Simulation summary

DFT-r2SCAN gives Li2Hg2In (space group P4/mbm) a ΔE vs. competing phases of 9 meV per atom and a density of states at the Fermi level of 0.32 per eV per atom.
HSE06+D3 predicts that Zn2SeIBr (space group P42mc) has a ΔE vs. competing phases of 9 meV per atom.